Simulation summary

- amorphous Si56Zr24Al20 oxynitride with 10% N: r2SCAN+rVV10 (remark: a learned potential made the glass) minimum thermal conductivity at 300 K (Cahill-Pohl model) 1.1 W/(m K), Cahill-Pohl minimum thermal conductivity at high temperature 1.3 W/(m K), speed of sound (longitudinal) 6.25 km s⁻¹, transverse sound velocity 3.46 km s⁻¹
- amorphous Ta61Bi39 oxide: r2SCAN+rVV10 (remark: a learned potential made the glass) minimum thermal conductivity at 300 K (Cahill-Pohl model) 0.63 W/(m K), Cahill-Pohl minimum thermal conductivity at high temperature 0.66 W/(m K), speed of sound (longitudinal) 3.39 km s⁻¹, transverse sound velocity 1.84 km s⁻¹
- amorphous Ge20P10Se70: r2SCAN+rVV10 (remark: a learned potential made the glass; this method failed its lab check; its conductivities tend to be low) kAF (T = 600 K) 0.146 W/(m K)
- amorphous Ba0.34Ti0.07Te0.59Ox: r2SCAN+rVV10 (remark: a learned potential made the glass) electronic dielectric constant 3.71, εs 19.3
- amorphous Si0.37Hf0.34Al0.29Ox: r2SCAN meta-GGA (remark: a learned potential made the glass) low-frequency dielectric constant 9.276
- Fe0.45B0.27Co0.15Ta0.13 glass: r2SCAN meta-GGA (remark: a learned potential made the glass) density 9.37 g/cm3
- amorphous In0.55Ga0.17Zn0.17Si0.11Ox: r2SCAN meta-GGA (remark: a learned potential made the glass) low-frequency dielectric constant 13.619
- amorphous Se0.57Ge0.43: r2SCAN+rVV10 (remark: a learned potential made the glass; this method failed its lab check; its conductivities tend to be low) kAF (T = 600 K) 0.187 W/(m K)
- amorphous Se0.85Sb0.15: r2SCAN+rVV10 (remark: a learned potential made the glass) density 4.58 g/cm3
- amorphous aluminum silicon oxynitride (Al0.94Si0.06O0.966N0.376): r2SCAN+rVV10 (remark: a learned potential made the glass; this method failed its lab check; its conductivities tend to be low) kAF (T = 100 K) 0.560 W/(m K), kAF (T = 150 K) 0.898 W/(m K), kAF (T = 200 K) 1.16 W/(m K), kAF (T = 250 K) 1.35 W/(m K), kAF (T = 400 K) 1.68 W/(m K), kAF (T = 500 K) 1.78 W/(m K)
- amorphous silicon-carbon-nitrogen (21 at.% Si, 63 at.% C and 16 at.% N, mass density 2.196 g cm⁻³): r2SCAN+rVV10 (remark: a learned potential made the glass) cv (harmonic, 500 K) 1.12 J/g·K, cv (harmonic, 600 K) 1.22 J/g·K
- amorphous Sb25As23Ge12Se40: r2SCAN+rVV10 (remark: a learned potential made the glass) electronic dielectric constant 11.5, εs 19.9